DFT results

P21/c monoclinic ZrO2 with cation-site Y (12.5%) and anion-site F (6.25%), stress-free, one quasi-random Zr28Y4O60F4 cell by r²SCAN+rVV10 => volumetric mass density 5.700 g/cc, effective polar phonon frequency 342 cm^-1
wurtzite GaN with 16.7% Ca and 16.7% Ti on the cation sublattice, stress-free, one quasi-random Ga32Ca8Ti8N48 cell by r²SCAN+rVV10 => volumetric mass density 5.048 g/cc, effective polar phonon frequency perpendicular to c 506 cm^-1, effective polar optical phonon frequency parallel to the c axis 450 cm^-1